Calculated properties

Formula, System, Theory, Remark, ¹⁷O quadrupole coupling constant (C_Q) [MHz], Asymmetry parameter η of the electric field gradient tensor
amorphous InGaZnO4 of low density (4.75 g/cm³), "O atom (bonded to 2 In, 1 Ga and 1 Zn at 1.88 to 2.36 Å), defect-free, quenched sample 1", r²SCAN, such values missed their lab check; a learned potential made the glass, 4.17, 0.04